CSi₉ (I-4)
functional: GLLB-SC
hole mass (harmonic mean over directions): 0.371 m_e

Mg4GeSiO8 (P3m1), +0.8% uniaxial strain along [0001]
functional: GLLB-SC
hole mass (harmonic mean over directions): 6.372 m_e

BaAl₂SnO₆ (R32), at 5 GPa
functional: DFT (PBEsol)
remark: doubtful: the gap is so narrow that the bands may be inverted
hole mass (harmonic mean over directions): 1.003 m_e

SnSiO₄ (Cc)
functional: DFT (r2SCAN)
remark: doubtful
hole mass (harmonic mean over directions): 3.785 m_e

AlB₃N₄ (Imm2), at 1.5 GPa
functional: GLLB-SC
remark: doubtful
hole mass (harmonic mean over directions): 1.304 m_e

CdZnSn2O6 (R3)
functional: vdW-DF-cx
hole mass (harmonic mean over directions): 2.597 m_e

CaSb₂O₆ (P-31m), on the lattice of PbSb2O6
functional: DFT (PBEsol)
hole mass (harmonic mean over directions): 3.944 m_e

Ga6P4SbAs (Pm)
functional: LAK
hole mass (harmonic mean over directions): 0.229 m_e

SnSi₅C₆ (P3m1), -2% uniaxial strain along [1-100]
functional: GFN1-xTB (tight binding)
hole mass (harmonic mean over directions): 1.137 m_e
energy relative to the unstrained cell: 5.138 meV/atom
uniaxial stress, positive in tension: -7.109 GPa

NaPb2LaTi4O12 (P-42m)
functional: DFT (PBE)
hole mass (harmonic mean over directions): 1.171 m_e

LuInTa2O8 (P2)
functional: DFT (PBEsol)
remark: doubtful
hole mass (harmonic mean over directions): 1.549 m_e

Pb2ZrTiO6 (P4mm), -3% uniaxial strain along [110], other dimensions held
functional: SCAN
hole mass (harmonic mean over directions): 0.503 m_e
energy relative to the unstrained cell: 10.45 meV/atom
uniaxial stress, positive in tension: -8.419 GPa

GaAl₂BN₄ (Pmm2)
functional: DFT (r2SCAN)
hole mass (harmonic mean over directions): 2.250 m_e

SrCaHf₂O₆ (P4/mmm)
functional: PW91
remark: doubtful
hole mass (harmonic mean over directions): 1.264 m_e

T2-MgAl₂C₂ (P-3m1), -2.4% biaxial strain in the (11-20) plane, other dimensions held
functional: GLLB-SC
remark: doubtful
hole mass (harmonic mean over directions): 0.715 m_e

TaNbV₂O₁₀ (Amm2)
functional: LDA+U
hole mass (harmonic mean over directions): 1.776 m_e

ZrSiC₂ (P3m1)
functional: revPBE
hole mass (harmonic mean over directions): 0.626 m_e

GeSi₂O₆ (C222), +3% uniaxial strain along [001], other dimensions held
functional: DFT (PBEsol)
remark: doubtful
hole mass (harmonic mean over directions): 2.704 m_e

Ba4HfZrTi2O12 (Amm2), -2% biaxial strain in the (100) plane
functional: DFT (r2SCAN)
remark: doubtful
hole mass (harmonic mean over directions): 1.309 m_e

AlIn₃PAs₃ (Pm), at 6 GPa
functional: DFT (PBE)
remark: doubtful
hole mass (harmonic mean over directions): 0.126 m_e

TiSiO4 (P2), +1.5% shear strain between [100] and [001]
functional: DFT (PBEsol)
remark: doubtful
hole mass (harmonic mean over directions): 2.245 m_e

TiSiC2 (P3m1), -1% biaxial strain in the (0001) plane
functional: DFT-LDA
remark: doubtful
hole mass (harmonic mean over directions): 0.721 m_e

Li₄AsH (I4₁/a), -2.25% uniaxial strain along [001], other dimensions held
functional: PW91
hole mass (harmonic mean over directions): 1.024 m_e

CdHg₅Te₆ (P1)
functional: DFT (PBEsol)
hole mass (harmonic mean over directions): 0.539 m_e

Bi₄Sb₂Te₉, nanosheet
functional: DFT (PBE)
hole mass (harmonic mean over directions): 0.574 m_e

Sc2BiAlO6 (P-6m2)
functional: DFT (r2SCAN)
hole mass (harmonic mean over directions): 0.896 m_e

YSc₂AlN₄ (Cm), +1.5% biaxial strain in the (100) plane, other dimensions held
functional: r²SCAN+rVV10
hole mass (harmonic mean over directions): 0.472 m_e

K₂TaNbO₆ (R3m), at 4 GPa
functional: DFT (PBEsol)
remark: doubtful
hole mass (harmonic mean over directions): 1.433 m_e

Ba₂YPaO₆ (Fm-3m), at 2.5 GPa
functional: DFT (r2SCAN)
remark: doubtful
hole mass (harmonic mean over directions): 0.999 m_e

CdMnS₂ (Cm)
functional: DFT (PBEsol)
remark: doubtful
hole mass (harmonic mean over directions): 1.154 m_e

Hf2ZrTiO8 (P-42m), -1.5% biaxial strain in the (001) plane, other dimensions held
functional: DFT-LDA
remark: doubtful
hole mass (harmonic mean over directions): 2.323 m_e
energy relative to the unstrained cell: 9.791 meV/atom

WMo₃S₆Se₂ (Cm), at 2 GPa
functional: PBE+D3(BJ)
hole mass (harmonic mean over directions): 0.700 m_e